First-principles data

According to harmonic transition-state theory on optB88-vdW//rev-vdW-DF2, the reaction Ru(chd)(CO)3* → Ru(chd)(CO)2* + CO* on Ru(10-15) precovered with 5.9 CO per nm² (1.69 nm² cell, chd: 1,3-cyclohexadiene) (remark: the same calculation in rev-vdW-DF2 missed its lab check on clean surfaces' barriers; any barrier to entering the layer is left out; may be too fast, as any rise to the separated fragments isn't counted) has a log10 of the reactive uptake coefficient at 300 °C, excluding site blocking by the layer of 0.0.
At the harmonic transition-state theory on optB88-vdW//rev-vdW-DF2 level, the reaction Ir(C2H4)2(Cp)* → Ir(C2H4)(Cp)* + C2H4* on Ir(211) precovered with 4.4 CO per nm² (1.82 nm² cell) (remark: the same calculation in rev-vdW-DF2 missed its lab check on clean surfaces' barriers; the barrier may be far too high, as the path may not begin at the reactant's lowest pose; any barrier to entering the layer is left out) shows a log10 of the reactive uptake coefficient at 300 °C, excluding site blocking by the layer of 0.0.
According to harmonic transition-state theory on optB88-vdW//rev-vdW-DF2, MoO₂I₂* → MoOI₂* + O* on Mo(321) precovered with 10.8 O/nm² (cell cross-section 1.11 nm^2) (remark: the same calculation in rev-vdW-DF2 missed its lab check on clean surfaces' barriers; the barrier may be far too high, as the path may not begin at the reactant's lowest pose; the saddle has no imaginary mode on a rigid slab; the layer rearranges into a higher form than its reference, and a lower one may exist; may be too fast, as any rise to the separated fragments isn't counted) has a log10 of the reactive uptake coefficient at 300 °C, excluding site blocking by the layer of 0.0.
According to harmonic transition-state theory on optB88-vdW//rev-vdW-DF2, decomposition of adsorbed Rh(CH₂CHCH₂)(CO)₂ to adsorbed Rh(CH₂CHCH₂)(CO) and adsorbed CO on Rh(111) with 7.9 preadsorbed O atoms per nm² (cell cross-section 1.01 nm^2) (remark: the same calculation in rev-vdW-DF2 missed its lab check on clean surfaces' barriers; the saddle has no imaginary mode on a rigid slab; the layer rearranges into a higher form than its reference, and a lower one may exist; the search may have missed a lower arrangement of the layer; may be too fast, as any rise to the separated fragments isn't counted) has a log10 of the reactive uptake coefficient at 300 °C, excluding site blocking by the layer of 0.0.